Cl4 F2 Rb2 Sn1 (C2/m, #12) by PET-MAD-S 1.6 (machine-learned potential) (remark: without LO-TO splitting) => top zone-centre optical mode 526 cm^-1